Computed values

When the etch step (*O)2Si(OH)2 + HF(g) + H2O(g) → (*O)SiF(OH)2 + *OH + H2O(g) (HF breaking the Si-O back bond, with H2O as the proton's relay) on amorphous SiO<sub>2</sub> with an OH coverage of 4.1 nm⁻² (initial Si site coordination: 4 O at 1.60/1.63/1.64/1.64 Å, A<sub>cell</sub> = 1.45 nm²) is calculated with transition-state theory on RPBE//r²SCAN+rVV10 (remark: r2SCAN+rVV10 missed its lab check on barriers; one patch of a glass that a learned potential made; one site of one small amorphous model; the surface is metastable, as it has a lower form), the common logarithm of the elementary-step rate constant in s⁻¹ at 25 °C, referenced to the adsorbed state is -14.1, the common logarithm of the elementary-step rate constant in s⁻¹ at 250 °C, referenced to the adsorbed state is -3.2 and the common logarithm of the elementary-step rate constant in s⁻¹ at 600 °C, referenced to the adsorbed state is 2.6. We ran transition-state theory on r²SCAN+rVV10 on the reaction CH3* + H* → CH4(g) (recombinative desorption) at two top atoms that face each other across a trough (Ga-CH3 and P-H) on otherwise clean GaP(110) (in-plane supercell area of 1.25 nm²) (remark: this method missed its lab check on barriers) and found that its log₁₀[k(400 °C)/s⁻¹] for the barrier-crossing step is 3.1, its log₁₀[k(550 °C)/s⁻¹] for the barrier-crossing step is 4.7 and its log₁₀[k(700 °C)/s⁻¹] for the barrier-crossing step is 5.8. We ran transition-state theory on HSE06-D3(BJ)//r²SCAN+rVV10 on the reaction O-H* + ZnEt2 → O-ZnEt* + C2H6 (first ligand exchange) on GaAs(110) with full OH coverage of the surface Ga sites and full H coverage of the surface As sites (one per site) (A = 1.35 nm² per surface cell) (remark: r2SCAN+rVV10 missed its lab check on barriers) and found that its log k (base 10, s⁻¹) referenced to the adsorbed state, T = 300 °C is 6.1 and its log k (base 10, s⁻¹) referenced to the adsorbed state, T = 400 °C is 7.0. When the etch step (*Si)2(*SiF)SiF + H2O(g) → (*Si)2SiF(OH) + *SiHF (H2O breaking the Si-Si dimer bond) on (2×1) Si(100) with one fluorine atom chemisorbed on each atom of the surface dimers (simulation cell of 1.18 nm²) is calculated with transition-state theory on HSE06-D3(BJ)//r²SCAN+rVV10 with a ωB97M-V cluster correction (remark: r2SCAN+rVV10 missed its lab check on barriers), the decadic logarithm of the barrier-crossing rate constant in s⁻¹ from the adsorbed state at 25 °C is -7.6 and the decadic logarithm of the barrier-crossing rate constant in s⁻¹ from the adsorbed state at 250 °C is 0.9. We ran transition-state theory on RPBE//r²SCAN+rVV10 on the etch step (*N)2(*NH)GeF + HCl(g) → (*N)2GeClF···*NH2 (HCl adding across the Ge-N back bond (to *NH); Ge in place of the reacting Si atom) on β-Si3N4(0001) with 6.0 NH2 and 6.0 NH per nm² (1.50 nm² cell) (remark: r2SCAN+rVV10 missed its lab check on barriers; a higher saddle may lie on the way; a proton is already shared or passed in the adsorbed state) and found that its decadic logarithm of the barrier-crossing rate constant in s⁻¹ from the adsorbed state at 25 °C is -6.0, its decadic logarithm of the barrier-crossing rate constant in s⁻¹ from the adsorbed state at 250 °C is 2.2 and its decadic logarithm of the barrier-crossing rate constant in s⁻¹ from the adsorbed state at 600 °C is 6.6. When the reaction B(C2H5)3(g) + H* → B(C2H5)2* + C2H6(g) (exchange with a surface group; the molecule's C atom bonds to the surface group's H atom, and the rest of the molecule stays on the surface) at a surface Al atom on hydrogen-covered AlN(0001) (H on 75% of the outermost-layer atoms, 1.00 nm² cell) is calculated with transition-state theory on r²SCAN+rVV10 (remark: not checked against measurements), the decadic logarithm of the unimolecular rate constant (s⁻¹) for reaction of the adsorbed complex at 1100 °C is 7.7, the decadic logarithm of the unimolecular rate constant (s⁻¹) for reaction of the adsorbed complex at 1350 °C is 8.5 and the decadic logarithm of the unimolecular rate constant (s⁻¹) for reaction of the adsorbed complex at 1600 °C is 9.0. When the reaction SH* → S* + H* (decomposition of an adsorbed fragment; the group's H moves to a surface Ge atom that is bonded to its site, and its S atom bonds to a surface Ge atom that is two bonds from its site) at neighbouring atoms of two dimers in one row (Ge-SH and Ge-H) on otherwise adsorbate-free Ge(001)-(2×1) (A = 2.56 nm² per surface cell) is calculated with transition-state theory on rev-vdW-DF2//r²SCAN+rVV10 (remark: r2SCAN+rVV10 missed its lab check on barriers; a state with two lone dangling bonds may have a lower, spin-polarized form), the lg(k/s⁻¹) at 300 °C is 2.9, the lg(k/s⁻¹) at 400 °C is 4.3 and the lg(k/s⁻¹) at 500 °C is 5.3. When the reaction CH3* → CH2* + H* (decomposition of an adsorbed fragment; the group's H moves to a surface C atom that is bonded to its site) at two bonded surface atoms (C-CH3 and bare C) on otherwise H-terminated diamond(110) (in-plane supercell area of 1.07 nm²) is calculated with transition-state theory on rev-vdW-DF2//r²SCAN+rVV10 (remark: r2SCAN+rVV10 missed its lab check on barriers), the log₁₀[k(700 °C)/s⁻¹] for the barrier-crossing step is 5.7, the log₁₀[k(900 °C)/s⁻¹] for the barrier-crossing step is 7.0 and the log₁₀[k(1100 °C)/s⁻¹] for the barrier-crossing step is 7.9. When the ligand transfer F* + CH3COOH → CH3COO* + HF, which hands CH3COO to a top Hf atom (originally bonded to 6 F) on HfF<sub>4</sub>(100) (surface area of 1.52 nm² per cell) is calculated with transition-state theory on r²SCAN+rVV10 (remark: this method missed its lab check on barriers; the products lie above the transition state), the common logarithm of the elementary-step rate constant in s⁻¹ at 150 °C, referenced to the adsorbed state is 0.0, the common logarithm of the elementary-step rate constant in s⁻¹ at 250 °C, referenced to the adsorbed state is 2.4 and the common logarithm of the elementary-step rate constant in s⁻¹ at 350 °C, referenced to the adsorbed state is 4.0. We ran transition-state theory on r²SCAN+rVV10 on the reaction O-H* + O-La(OH)2* → (O)2La(OH)* + H2O (condensation; following O-H* + LaCp3 → O-La(C5H5)2* + CpH and then O-La(C5H5)2* + H2O → O-La(C5H5)(OH)* + CpH and then O-La(C5H5)(OH)* + H2O → O-La(OH)2* + CpH; the grafted La is bonded to one O and two OH of the surface) on hydroxylated α-Al<sub>2</sub>O<sub>3</sub> (0001) with a bridging OH density of 15.3 nm⁻² (in-plane supercell area of 1.37 nm²) (remark: not checked against measurements; the products lie above the transition state) and found that its log₁₀[k(100 °C)/s⁻¹] for the barrier-crossing step is 5.9, its log₁₀[k(200 °C)/s⁻¹] for the barrier-crossing step is 7.3, its log₁₀[k(300 °C)/s⁻¹] for the barrier-crossing step is 8.2 and its log₁₀[k(400 °C)/s⁻¹] for the barrier-crossing step is 8.8. We ran transition-state theory on HSE06-D3(BJ)//r²SCAN+rVV10 with a ωB97M-V cluster correction on the etch step (*Si)GeCl3 + Cl(g) → *Si• + GeCl4(g) (Cl• breaking the last Ge-Si back bond, from the Ge side; once the site has reacted with 2 Cl2) on Si<sub>0.5</sub>Ge<sub>0.5</sub>(100)-(2×1), with one Cl on each dimer atom (Ge site with initial d(Ge–Cl) = 2.17, 2.18, 2.19 Å and d(Ge–Si) = 2.53 Å, 1.22 nm² supercell) (remark: r2SCAN+rVV10 missed its lab check on barriers; a lower path may exist; includes the strain of a crowded layer; one random arrangement of the alloy; semilocal DFT tends to lower or remove radicals' barriers) and found that its common logarithm of the elementary-step rate constant in s⁻¹ at 25 °C, referenced to the adsorbed state is 3.0 and its common logarithm of the elementary-step rate constant in s⁻¹ at 250 °C, referenced to the adsorbed state is 7.0. We ran transition-state theory on ωB97M-V//r²SCAN+rVV10 with a CCSD(T) cluster correction on the reaction SiH2Cl* + H* → SiH2* + HCl(g) (elimination from an adsorbed fragment; the group's Cl leaves with the other site's H, and its Si atom bonds to that site) at an atom of a step's edge and a top atom bonded to it (C-SiH2Cl and Si-H) on stepped (0001) surface of 4H-SiC (bilayer step height), all other surface sites capped by H (A = 2.62 nm² per surface cell) (remark: not checked against measurements; the reference surface relaxed to a lower form) and found that its lg(k/s⁻¹) at 1100 °C is 2.6, its lg(k/s⁻¹) at 1350 °C is 4.4 and its lg(k/s⁻¹) at 1600 °C is 5.7. We ran transition-state theory on r²SCAN+rVV10 on the reaction Cl* + H* → HCl(g) (recombinative desorption) at two top atoms that face each other across a trough (In-Cl and As-H) on otherwise clean InAs(110) surface (A = 1.57 nm² per surface cell) (remark: this method missed its lab check on barriers; the products lie above the transition state) and found that its lg(k/s⁻¹) at 400 °C is 9.2, its lg(k/s⁻¹) at 550 °C is 9.7 and its lg(k/s⁻¹) at 700 °C is 10.1. When the reaction CH3* + H* → CH4(g) (recombinative desorption) at two bonded surface atoms (In-CH3 and As-H) on otherwise clean GaAs(110) surface (A = 1.35 nm² per surface cell) is calculated with transition-state theory on r²SCAN+rVV10 (remark: this method missed its lab check on barriers; a higher saddle may lie on the way), the lg(k/s⁻¹) at 400 °C is 1.6, the lg(k/s⁻¹) at 550 °C is 3.6 and the lg(k/s⁻¹) at 700 °C is 5.1. When the reaction C2H5* + H* → C2H6(g) (recombinative desorption) at two bonded surface atoms (In-C2H5 and Sb-H) on otherwise clean InSb(110) surface (A = 1.80 nm² per surface cell) is calculated with transition-state theory on HSE06-D3(BJ)//r²SCAN+rVV10 (remark: r2SCAN+rVV10 missed its lab check on barriers), the lg(k/s⁻¹) at 300 °C is 1.6, the lg(k/s⁻¹) at 400 °C is 3.3 and the lg(k/s⁻¹) at 500 °C is 4.6. When the reaction N2H4 → NH2* + NH2* (dissociative adsorption) on bare Ni(111) (0.83 nm² cell) is calculated with transition-state theory on rev-vdW-DF2//r²SCAN+rVV10 (remark: r2SCAN+rVV10 missed its lab check on barriers), the log k (base 10, s⁻¹) referenced to the adsorbed state, T = 100 °C is 7.6, the log k (base 10, s⁻¹) referenced to the adsorbed state, T = 200 °C is 8.8, the log k (base 10, s⁻¹) referenced to the adsorbed state, T = 300 °C is 9.6 and the log k (base 10, s⁻¹) referenced to the adsorbed state, T = 400 °C is 10.1.